Simulation summary

HSE06 hybrid DFT run on Co4NiCu2 in #12 finished: density of states within about 0.4 eV of the Fermi energy = 0.241 states/eV per atom, largest local magnetic moment (spin contribution) = 2.257 Bohr magnetons
r2SCAN meta-GGA run on Nb2VPd9 in #123, point defect v_Pd (q = 0) (site 3 of 4), 24-atom cell, from the pure elements (remark: doubtful) finished: energy of formation = 2.2 eV